First-principles data

Compound & Space group & Case & measured & Functional & Remark & Result \\
\hline
silver bismuth selenide & #164 & temperature: 300, doping: 20 & - & r²SCAN & - & calculated CBM − VBM energy difference with spin-orbit interaction (negative for overlap) 0.30 eV \\
ThIF3 & #11 & - & - & r2SCAN+rVV10 & - & bulk modulus K 38 GPa \\
CeGd2Pt2 & #148 & - & - & r²SCAN & - & V/N 25 A^3/atom \\
CaMgZnAs2 & #10 & - & - & r²SCAN & - & density 4.22 g cm⁻³; decomposition energy ΔE_d (compound minus competing phases) 6 meV atom⁻¹; cohesive energy 3.17 eV per atom \\
AlCrO3 & #155 & - & - & r2SCAN+U & - & density 4.63 g cm⁻³; decomposition energy ΔE_d (compound minus competing phases) 18 meV atom⁻¹ \\
Hf2ZrN4 & #166 & - & - & PBE & - & V/N 12 A^3/atom \\
Th3Si2 & #127 & - & - & r²SCAN & - & net spin moment 0.0 Bohr magnetons per atom \\
CaLa2MgAl2 & #164 & - & - & PBE & - & density 3.88 g cm⁻³; decomposition energy ΔE_d (compound minus competing phases) 19 meV atom⁻¹; cohesive energy 3.41 eV per atom; density of states at the Fermi energy 0.41 per eV per atom \\
Ag3FeSc3RhO9 & P3m1 & - & - & r2SCAN+U & - & V/N 13 A^3/atom \\
Ce2Rh3Si5 & Ibam & - & - & PBE & - & formation energy per atom -1.0 eV per atom \\
CrHfF6 & #139 & - & - & r2SCAN+U & - & maximum atomic magnetic moment μ_max 3.17 μ_B; saturation magnetic polarisation J_s 0.00 T; energy of the lowest non-ferromagnetic order relative to the ferromagnetic state -1 meV per magnetic atom \\
In6WO12 & #148 & - & - & PBE & - & net spin moment 0.0 Bohr magnetons per atom \\
Li3(CN2)(N3) & #8 & - & - & r²SCAN & - & formation energy per atom -0.5 eV per atom \\
Li5CaYbBi3 & #107 & - & - & r²SCAN & - & average sound velocity v_m 2.21 km s⁻¹; maximum sound velocity over all directions 3.60 km s⁻¹; slowest speed of sound in any crystal direction 1.54 km s⁻¹; Z_ac (polycrystalline) 20.6 MRayl; Cahill–Watson–Pohl κ_L,min at T = 300 K 0.49 W/m-K \\
manganese tetrafluoride & #109 & element: Li & - & r2SCAN+U & - & mean binding energy of lithium in the interstices 5.54 eV per atom; average Li intercalation voltage 5.54 V; volume expansion upon Li insertion 11.3 %; inserted Li per f.u. 0.5; ΔE vs. competing phases (Li-filled host) 28 meV atom⁻¹ \\
TlRuO4 & #15 & - & - & r²SCAN & - & formation energy per atom -0.8 eV per atom \\
Cr2VMoO8 & #5 & - & - & r2SCAN+U & - & net spin moment 0.6 Bohr magnetons per atom \\
cotunnite-type zirconium dioxide & #62 & - & ZrO2 (baddeleyite, P21/c): density 5.89 g/cm³ (specific gravity); ZrO2 (phase not stated): cohesive energy 7.573 eV per atom (heats of formation) & r²SCAN & - & density 6.74 g cm⁻³; decomposition energy ΔE_d (compound minus competing phases) 89 meV atom⁻¹; cohesive energy 7.44 eV per atom \\
UHf2Mo2 & R-3m & - & - & PBE & - & density 13.43 g cm⁻³; decomposition energy ΔE_d (compound minus competing phases) 197 meV atom⁻¹; cohesive energy 6.24 eV per atom; density of states at the Fermi energy 1.30 per eV per atom \\
Pb2(C2O4)Cl2 & #12 & - & - & r2SCAN+rVV10 & - & shear modulus 22 GPa; Young's modulus 57 GPa \\
GdPtCu3Zn & P-6m2 & - & - & r²SCAN & - & V/N 16 A^3/atom \\
Na2CdO2 & #33 & - & - & an optimally tuned hybrid with spin-orbit coupling & - & calculated E_gap 2.5 eV \\
Gd2CoGa8 & #123 & - & - & r²SCAN & - & maximum atomic magnetic moment μ_max 7.10 μ_B; saturation magnetic polarisation J_s 0.00 T; magnitude of the spin polarization at the Fermi level 0.0 %; energy of the lowest non-ferromagnetic order relative to the ferromagnetic state -24 meV per magnetic atom \\
LiFeF6 & #148 & - & - & r2SCAN+U & the magnetic order is undecided & maximum atomic magnetic moment μ_max 2.49 μ_B; saturation magnetic polarisation J_s 0.00 T; energy of the lowest non-ferromagnetic order relative to the ferromagnetic state 0.0 meV per magnetic atom \\
K2CoPdF6 & #2 & - & - & r2SCAN+U & - & maximum atomic magnetic moment μ_max 2.57 μ_B; saturation magnetic polarisation J_s 0.08 T; energy of the lowest non-ferromagnetic order relative to the ferromagnetic state -134 meV per magnetic atom \\
Co3Ni2Rh & #12 & double counting: fixed, kelvin: 600 & - & PBEsol+DMFT at 600 K with a fixed double counting, paramagnetic & - & E_g (DMFT, paramagnetic) 0.0 eV; DMFT quasiparticle mass enhancement m*/m_b 2.1; Sommerfeld coefficient γ per formula unit from DMFT 83.1 mJ/(mol K²); maximum persistent local magnetic moment along one axis in the paramagnetic state (DMFT) 0.9 μ_B; largest equal-time local moment ⟨m_z²⟩^(1/2) from dynamical mean-field theory (DMFT) 1.68 μ_B \\
B2 TiZn & #221 & - & - & r²SCAN & - & density 6.18 g cm⁻³; decomposition energy ΔE_d (compound minus competing phases) 33 meV atom⁻¹; cohesive energy 3.31 eV per atom; density of states at the Fermi energy 0.23 per eV per atom \\
MgRuIrSi & F-43m & - & - & r²SCAN & - & formation energy per atom -0.6 eV per atom \\
(NH4)2KMoF6 & Fm-3m & - & - & r²SCAN & - & formation energy per atom -1.5 eV per atom \\
Na2Hg2MnS4 & #86 & - & - & PBE & - & formation energy per atom -0.6 eV per atom \\
KAg2Bi & Cmmm & - & - & r²SCAN & - & formation energy per atom 0.0 eV per atom \\
Fe4Pt9Au3 & #123 & - & - & r²SCAN & - & density 17.66 g cm⁻³; decomposition energy ΔE_d (compound minus competing phases) 47 meV atom⁻¹; cohesive energy 5.21 eV per atom; density of states at the Fermi energy 0.54 per eV per atom \\